{"compound": "aluminum nitride", "system": "nearest-neighbor Mg(Al)–Ge(Al) pair, charge +1, spin 1/2, about Cs symmetry, nucleus: Al with 4 N at 1.89 Å, 2.86 Å from the atom with the most spin", "method": "DD-PBE0 on HSE06 geometries", "aluminum-27 nuclear quadrupole coupling eQV_zz/h [MHz]": 1.05, "Voronoi atomic spin population ρ [electrons]": -0.005}